We ran LDA on a neutral carbon interstitial in nickel carbide [P6322, #182] (Ni-rich limit, 24-atom supercell) (remark: doubtful: it includes the strain energy of another functional's geometry) and found that its E_form is 0.49 eV. When a neutral aluminum vacancy (8-fold site) in Ni3Cu3Al2 [R3m, #160] (relative to the pure elements, supercell of 32 atoms) is calculated with AM05 (remark: doubtful: it includes the strain energy of another functional's geometry), the E_form is 2.47 eV. We ran HSE06 on a neutral Bi vacancy (4-fold site) in Bi2OS2 [Cmc21] (30-atom cell, from the pure elements) (remark: doubtful: it includes the strain energy of another functional's geometry) and found that its E_form is 3.59 eV. When a neutral Se vacancy in AgAlSe2 [R-3m] (28-atom cell, from the pure elements) is calculated with HSE06 (remark: doubtful: it includes the strain energy of another functional's geometry), the E_form is 3.06 eV.